Computed values

pristine (001) facet of C54-type TiSi₂, surface Ti atom (bonded to 8 Si, and to C of the adsorbate; level with the adsorbate-free surface's top heavy atom) beside intact adsorbed pyridine, surface coverage 0.64 nm⁻² / RPBE ΔSCF on r²SCAN+rVV10 geometries (remark: its lab check passed, but had no case like this; the thin slab distorts; the surface is metastable, as it has a lower form) / ΔEB(Ti 2p3/2) relative to the substrate line 0.46 eV
bare TiN(100), surface Ti atom (bonded to 5 N, and to N of the adsorbate; 0.2 Å below the adsorbate-free surface's top heavy atom) beside reacted trisilylamine (rearranged), coverage 0.86 per nm² / RPBE ΔSCF on r²SCAN+rVV10 geometries (remark: its lab check passed, but had no case like this; other products may be lower) / ΔEB(Ti 2p3/2) relative to the substrate line -0.13 eV